Computed values

compound; symmetry; case; functional; remark; result
Ba6PtS5; C2/m; (010) surface, 20.1 Å film; HSE12s+SOC; -; E_vac − E_CBM 1.9 eV
Rh-Pt compound RhPt; R-3m; (10-11) facet, 4.7 Å thick layer; HSE; -; density of states within about 0.2 eV of the Fermi energy 0.872 states/eV per atom
ordered W0.75Mo0.25Se0.75Te1.25; P3m1; Sb_W (next to 6 Se), 1/9 substitution; optB88-vdW; doubtful: it includes the strain energy of another functional's geometry; energy of substitution 2.4 eV
ordered Ba2HgAs1.5P0.5; Cm; -; MACE-MPA-0 (machine-learned potential); -; bulk modulus B_0 33 GPa
Ti5NbTa2C6 (titanium niobium tantalum carbide); Amm2; -; r²SCAN+SOC; -; density of states within about 0.4 eV of the Fermi energy 0.308 states/eV per atom
(0 1 0)-oriented Sc6Ge2PTe3 surface; C2/m; 11.8 Å thick layer; BEEF-vdW; -; density of states within about 0.2 eV of the Fermi energy 0.436 states/eV per atom
GaAl6N7; Imm2; C substituting for N (site 1 of 4), 14.3% C; HSE; doubtful: the moment doesn't fit the electron count, so bands are partly filled on this k-mesh; "calculated largest energy gap near the Fermi level 0.785 eV; calculated energy separation between the highest filled and lowest empty states 0.000 eV; total spin magnetic moment of the cell 0.600 μB; largest atomic spin magnetic moment 0.232 μB"
In2S3; R-3c; (10-10) surface, 5.7 Å film; PBEsol+D3(BJ); -; IP 6.3 eV
Ba2PtAs2; C2/m; -; rev-vdW-DF2; -; density of states within about 0.4 eV of the Fermi energy 0.451 states/eV per atom
La-Pd-Cu compound La3Pd8Cu; Cm; neutral V_La (next to 1 Cu, 3 La and 12 Pd), 36-atom simulation cell; r²SCAN+SOC; -; density of states within about 0.4 eV of the Fermi energy 0.439 states/eV per atom
Sc-Ru-Sn compound Sc6Ru5Sn; C2/m; La_Sc (9-fold site), 1/12 substitution; MS1; -; density of states within about 0.4 eV of the Fermi energy 0.428 states/eV per atom
CaRh2Ge2; I4/mmm; (100) surface, 6.2 Å film; DFT-LDA; doubtful: it includes the strain energy of another functional's geometry; γ_surf 1.7 J/m^2
L12 TiPd3; Pm-3m; -; HSE; -; "density of states within about 0.2 eV of the Fermi energy 0.239 states/eV per atom; ⟨v_F⟩ 4.613 10⁵ m/s"
Pt2B; Pnnm; (010) surface, 13.9 Å film; DFT-LDA; -; calculated energy band gap 0.0 eV
NiSe2 (nickel diselenide); -; isolated sheet; HSE; -; IP 5.1 eV
Fe-Pd-Ag compound Fe2Pd6Ag; C2/m; (1 0 0) facet, 8.1 Å thick layer; r²SCAN; -; "density of states within about 0.2 eV of the Fermi energy 0.506 states/eV per atom; degree of spin polarisation around E_F -39.93 %; largest atomic spin magnetic moment 3.440 μB"